Computed values

compound	symmetry	method	a-axis lattice constant [angstrom]	length of lattice vector b [angstrom]	c-axis lattice parameter [angstrom]	conventional unit cell angle β [deg]
La3Al5CrO14	C2, no. 5	PBE+U	14.17	8.125	5.028	90.80